tetragonal (P42/nmc) HfO2 with Ce on 6.25% of the cation sites, clamped to the polar phase's (111) plane at 0% biaxial strain, in its own lowest orientation, one quasi-random Hf30Ce2O64 cell / r2SCAN+rVV10 / Ce effective coordination number: 7.5 / d_mean(Ce), bond length: 2.290 Å / Hf effective coordination number: 6.6 / d_mean(Hf), bond length: 2.140 Å / O effective coordination number: 3.3 / d_mean(O), bond length: 2.149 Å
polar orthorhombic (Pca21) ZrO2 with Ce on 6.25% of the cation sites, polar-phase (111) in-plane lattice, ε_∥ = 0%, this phase in its lowest-energy epitaxial orientation, single quasirandom Zr30Ce2O64 supercell / r2SCAN+rVV10 / Ce effective coordination number: 6.7 / d_mean(Ce), bond length: 2.266 Å / Zr effective coordination number: 6.7 / d_mean(Zr), bond length: 2.149 Å / O effective coordination number: 3.4 / d_mean(O), bond length: 2.153 Å
P21/c HfO2 with 12.5% Ce on the cation sublattice in a layered arrangement that sequentially fills neighboring cation planes normal to the polar-phase a axis, variable-cell relaxation to zero stress, Hf28Ce4O64 supercell / r2SCAN+rVV10 / Ce effective coordination number: 6.6 / d_mean(Ce), bond length: 2.253 Å / Hf effective coordination number: 6.7 / d_mean(Hf), bond length: 2.132 Å / O effective coordination number: 3.4 / d_mean(O), bond length: 2.144 Å
P42/nmc tetragonal Hf0.5Zr0.5O2 containing 6.25% cerium on the metal sites, polar-phase (111) in-plane lattice, ε_∥ = +2%, this phase in its lowest-energy epitaxial orientation, single quasirandom Hf15Zr15Ce2O64 supercell / r2SCAN+rVV10 (remark: the tetragonal cell is distorted, and is tetragonal only on average) / Ce effective coordination number: 7.2 / d_mean(Ce), bond length: 2.291 Å / Hf effective coordination number: 6.4 / d_mean(Hf), bond length: 2.129 Å / Zr effective coordination number: 6.3 / d_mean(Zr), bond length: 2.140 Å